| Compound | Symmetry | Functional | Calculated least direct gap [eV] |
|---|---|---|---|
| H-LaBO3 | P21/m | HSE | 6.54 |